First-principles data

According to GGA-PBEsol, YSc4N5 in C2/m has a Sc–neighbour distance averaged over the 6 closest atoms of 2.263 Å.

According to DFT-LDA, a nanosheet of ordered GaSe$_{0.75}$S$_{0.25}$ in No. 8 (1L nanosheet) (remark: doubtful) has a VBM depth below vacuum of 5.88 eV.

According to PET-OMat-S (machine-learned potential), WTiO$_4$ in No. 14 has a bulk elastic modulus of 207 GPa.

According to GGA-PBE, Al substituting for Si (site 3 of 6) in GeSi11 in P-4m2 (9.09% Al) has an a of 3.879 Å, a c of 16.86 Å, an average nearest-neighbor distance at the 4-coordinate dopant site of 2.493 Å and a per-atom volume change ΔV/V$_0$ of 2.260 %.

According to r2SCAN meta-GGA, MnP-type chromium monoarsenide (010) (5.4-Å-thick slab) has a WF of 4.72 eV.

At the GGA-PBEsol level, a neutral V vacancy in a sheet of WVS4 (36-atom cell, from the pure elements) shows a ΔE$_f$ of 6.49 eV.

According to PBE+D3(BJ), ZrTe$_2$ (zirconium(IV) telluride) in No. 164 has an atomic volume of 28.4 Å^3/atom.

According to GGA-PBE, the (11-20) surface of SrMg2Bi2 in P-3m1 (7.3 Å film) has a VBM depth below vacuum of 4.13 eV.